DFT results

Compound & Symmetry & Theory & Remark & top zone-centre optical mode [cm⁻¹] \\
\hline
Pd$_3$AuZn$_4$ & P4/mmm, No. 123 & PBEsol & without LO-TO splitting & 211 \\